First-principles data

## Al2MgZr2 (space group P4/mbm)
r²SCAN results
reflectance at 450 nm: 46 %
reflectance at 550 nm: 52 %
reflectance at 633 nm: 55 %
reflectance at 650 nm: 56 %